With PET-OMAD-S (machine-learned potential), we obtain for tetragonal TaRh2Al (P4/mmm) an enthalpy of formation of -0.81 eV per atom.